{"compound": "tetragonal cesium gold bromide Cs2AuBr7", "space_group": "I4/mmm, #139", "system": "V_{Br}^0 center (next to 1 Br), 30-atom cell, from the pure elements", "method": "PBEsol", "defect formation energy [eV]": 1.37}
{"compound": "cubic Ti3Ru intermetallic", "space_group": "Fm-3m, #225", "method": "BEEF-vdW", "V/N [Å^3/atom]": 15.8}